Calculated properties

[r2SCAN+rVV10] AlMnCu₂Te₄ (I4̄2m, No. 121): shear modulus = 14.2 GPa, Young's modulus = 39.1 GPa, Poisson ratio = 0.38, density = 5.49 g/cm³, hydrostatic bulk modulus = 54.4 GPa, universal anisotropy index = 0.91
[r²SCAN] Hf₃C₂N (Immm, No. 71): shear modulus = 207 GPa, Young's modulus = 490 GPa, Poisson ratio = 0.18, density = 13 g/cm³, hydrostatic bulk modulus = 259 GPa, universal anisotropy index = 0.01
[r²SCAN] praseodymium aluminate (R3̄c, No. 167): shear modulus = 125 GPa, Young's modulus = 311 GPa, Poisson ratio = 0.25, density = 6.67 g/cm³, hydrostatic bulk modulus = 206 GPa, universal anisotropy index = 0.53
[r2SCAN+rVV10] ordered TiTe₀.₅Se₁.₅ (Pm, No. 6): shear modulus = 22.0 GPa, Young's modulus = 54.1 GPa, Poisson ratio = 0.23, density = 5.40 g/cm³, hydrostatic bulk modulus = 28.4 GPa, universal anisotropy index = 2.2